Calculated properties

r2SCAN + spin-orbit coupling gives orthorhombic Hf₂Co₂Ga in Immm, #71 an orbital moments (spins along b, Hf) of -0.014 μB and an orbital moments (spins along a, Hf) of -0.016 μB.

r2SCAN + spin-orbit coupling predicts that orthorhombic FeCo in Imma, #74 has an orbital moments (spins along a, Fe) of 0.054 μB and an orbital moments (spins along b, Fe) of 0.055 μB.

r2SCAN + spin-orbit coupling predicts that tetragonal Zr₂FeCoIr₂Al₂ in P4̄m2, #115 has an orbital moments (spins along c, Co) of 0.033 μB and an orbital moments (spins along a, Co) of 0.030 μB.

r2SCAN + spin-orbit coupling predicts that tetragonal MnRh₅Ga₄ in P4/mmm, #123 has an orbital moments (spins along c, Mn) of 0.018 μB and an orbital moments (spins along a, Mn) of 0.018 μB.

r2SCAN + spin-orbit coupling predicts that Ti2Co2Sn in Cmmm has an orbital moments (spins along c, Co) of 0.039 μB, an orbital moments (spins along c, Sn) of 0.000 μB and an orbital moments (spins along a, Sn) of 0.002 μB.

r2SCAN + spin-orbit coupling gives tetragonal Zr₃FeRu₂ in P4/mmm, #123 an orbital moments (spins along c, Fe) of 0.027 μB and an orbital moments (spins along a, Fe) of 0.024 μB.

r2SCAN + spin-orbit coupling gives Co2ZnAl in P4/mmm an orbital moments (spins along c, Co) of 0.049 μB and an orbital moments (spins along a, Co) of 0.044 μB.

r2SCAN + spin-orbit coupling predicts that tetragonal Mn₂CoIr₉ in P4/mmm, #123 has an orbital moments (spins along c, Co) of 0.064 μB and an orbital moments (spins along [110], Co) of 0.049 μB.

r2SCAN + spin-orbit coupling gives tetragonal ScVAu₄ in P4/mmm, #123 an orbital moments (spins along c, V) of 0.026 μB.

r2SCAN + spin-orbit coupling predicts that cubic Sr₂AlRuO₆ in Fm3̄m, #225 has an orbital moments (spins along c, Ru) of -0.019 μB and an orbital moments (spins along a, Ru) of -0.017 μB.

r2SCAN + spin-orbit coupling gives orthorhombic La₂Co₂Ag in Cmmm, #65 an orbital moments (spins along c, Ag) of -0.005 μB and an orbital moments (spins along a, Ag) of -0.005 μB.

r2SCAN + spin-orbit coupling gives LiVSi2O6 in C2/c an orbital moments (spins along [1 0 −0.54], V) of -0.038 μB.

r2SCAN + spin-orbit coupling gives NiPt3 in Imm2 an orbital moments (spins along c, Ni) of 0.032 μB and an orbital moments (spins along a, Ni) of 0.015 μB.

r2SCAN + spin-orbit coupling predicts that tetragonal TiFeIr₂ in P4/mmm, #123 has an orbital moments (spins along c, Fe) of 0.060 μB and an orbital moments (spins along a, Fe) of 0.085 μB.

r2SCAN + spin-orbit coupling predicts that rhombohedral Sc₃HfCo₈ in R3m, #160 has an orbital moments (spins along a, Hf) of -0.030 μB.

r2SCAN + spin-orbit coupling gives La4FeO8 in Cmmm an orbital moments (spins along b, Fe) of 0.005 μB and an orbital moments (spins along a, Fe) of 0.020 μB.

r2SCAN + spin-orbit coupling gives trigonal NbMnGaC in P3̄m1, #164 an orbital moments (spins along c, Mn) of 0.022 μB, an orbital moments (spins along c, Ga) of 0.000 μB, an orbital moments (spins along a, Mn) of 0.019 μB and an orbital moments (spins along a, Ga) of -0.002 μB.

r2SCAN + spin-orbit coupling gives FePd2Cu2 in C2/m an orbital moments (spins along [0.98 0 1], Fe) of 0.058 μB, an orbital moments (spins along [0.98 0 1], Pd) of 0.022 μB, an orbital moments (spins along [0.98 0 1], Cu) of 0.003 μB, an orbital moments (spins along b, Fe) of 0.056 μB and an orbital moments (spins along b, Pd) of 0.020 μB.

r2SCAN + spin-orbit coupling gives rhombohedral Sc₃MnRh₄ in R3̄m, #166 an orbital moments (spins along c, Mn) of 0.013 μB and an orbital moments (spins along a, Mn) of 0.012 μB.

r2SCAN + spin-orbit coupling gives monoclinic Ni₅Rh₂Pt₂ in C2/m, #12 an orbital moments (spins along [1 0 0.56], Rh) of 0.044 μB, an orbital moments (spins along [1 0 0.56], Pt) of 0.114 μB, an orbital moments (spins along b, Rh) of 0.065 μB and an orbital moments (spins along b, Pt) of 0.112 μB.

r2SCAN + spin-orbit coupling predicts that orthorhombic ZrFeZn in Imma, #74 has an orbital moments (spins along b, Zr) of -0.017 μB, an orbital moments (spins along b, Fe) of 0.051 μB, an orbital moments (spins along c, Zr) of -0.021 μB and an orbital moments (spins along c, Fe) of 0.052 μB.

r2SCAN + spin-orbit coupling gives tetragonal Y₂CrGaC in P4/mmm, #123 an orbital moments (spins along c, Cr) of -0.015 μB.

r2SCAN + spin-orbit coupling predicts that trigonal MnSn₂I₆ in P3̄1m, #162 has an orbital moments (spins along [0 −0.11 1], Mn) of 0.028 μB.

r2SCAN + spin-orbit coupling predicts that tetragonal GdYO₂Br₂ in P4mm, #99 has an orbital moments (spins along c, Gd) of 0.017 μB and an orbital moments (spins along a, Gd) of 0.015 μB.